Crystal, Symmetry, Case, Theory, Remark, Result
MnVSb2O8, Cmmm, "(100) surface, 9.7 Å film", r²SCAN+rVV10, doubtful: it includes the strain energy of another functional's geometry, surface energy 1.26 J/m²
AgAlS₂, "R3̄m, no. 166", "(112̄0) facet, 12.3 Å film", vdW-DF2, -, electron affinity 4.55 eV
ordered In₀.₃₇₅Ga₀.₆₂₅P₀.₈₇₅Sb₀.₁₂₅, "Pm, no. 6", "Ti_In defect (site 2 of 3), 1 in 6", TPSSh, -, theoretical widest gap near the Fermi level 0.922 eV; theoretical gap between filled and empty levels 0.922 eV; net spin moment of the cell 1 μB; largest spin moment on one atom 0.787 μB
AlGeP, "P3m1, no. 156", "(112̄0) facet, 7.8 Å film", DFT-HSE06, -, ionization potential 5.45 eV
Au3In4Sb2, Immm, -, PET-OMAD-S (machine-learned potential), -, formation energy -0.15 eV per atom
Cd5Hg2ZnS8, P1, "neutral Hg-on-Cd antisite (site 3 of 5), 32-atom cell", DFT-HSE06, -, theoretical widest gap near the Fermi level 1.638 eV; theoretical gap between filled and empty levels 1.638 eV
PbO2, C2/m, "(110) surface, 8.8 Å film", DFT-r2SCAN, -, mean distance to the nearest neighbour 2.104 Å; distance between the film's outermost nuclei 8.749 Å; shortest distance between two atoms 1.998 Å
tetragonal zircon BiVO4, I41/amd, "Co substituting for V, 1 in 6", TM, "doubtful: the moment doesn't fit the electron count, so bands are partly filled on this k-mesh", net spin moment of the cell 3.333 μB; largest spin moment on one atom 2.096 μB
Fe2RhAu, -, "(100) film, about 8 Å thick ({110} on the underlying tetragonal axes), with Ni for the outermost Au", DFT-PBEsol, -, work function 4.61 eV
La₂IrRhAu, "Pm, no. 6", -, DFT-r2SCAN, -, density of states within about 0.4 eV of the Fermi level 0.589 states/eV per atom; shear modulus (Hill average) 20.34 GPa; Young's modulus (Hill average) 56.61 GPa; energy of mixing from La2Rh2Au and La2Ir2Au in the Cmmm structure 1.928 meV/atom; Poisson's ratio (Hill average) 0.392; longitudinal speed of sound in a polycrystal 3.229 km/s
Rh3Sn, Fmmm, -, MS2, -, density of states within about 0.4 eV of the Fermi level 0.998 states/eV per atom
FeCo7Ni2, P3m1, -, DFT (LDA), doubtful: it includes the strain energy of another functional's geometry, formation energy 0.04 eV per atom
TaRh, "P2₁/m, no. 11", "Nb_Ta defect, 1 in 16", DFT-HSE06, -, density of states within about 0.4 eV of the Fermi level 0.530 states/eV per atom
Fe2NiB2, P4/mbm, "Pt substituting for Ni, 1 in 8", DFT-HSE06, doubtful: it includes the strain energy of another functional's geometry, substitution energy 0.32 eV
WVS₃Se, "P3m1, no. 156", "Seᵢ (q = 0) defect, 36-atom cell", vdW-DF-cx, -, density of states within about 0.4 eV of the Fermi level 0.383 states/eV per atom; spin polarisation near the Fermi level -9.09 %; net spin moment of the cell 3.603 μB; largest spin moment on one atom 0.524 μB
Fe5Sn, P-3m1, "(10-10) surface, 10.6 Å film", HISS, doubtful: it includes the strain energy of another functional's geometry, surface energy 1.78 J/m²